First-principles data

With DFT (PBEsol), we obtain for InAu (space group Cmmm) (at 3 GPa) a density of states within about 0.2 eV of the Fermi level of 0.255 states/eV per atom and a mean Fermi velocity of 13.56 10⁵ m/s.
Calculations on SnCuAg2 (space group P3m1) (at 5 GPa) with DFT-LDA yield a density of states within about 0.2 eV of the Fermi level of 0.338 states/eV per atom.
With SCAN, we obtain for AlHgSc6C2 (space group P4/mmm) a density of states within about 0.2 eV of the Fermi level of 0.584 states/eV per atom.
Calculations on AlCoTaTi (space group Pmmm) with PW91 yield a density of states within about 0.2 eV of the Fermi level of 1.043 states/eV per atom and a mean Fermi velocity of 3.398 10⁵ m/s.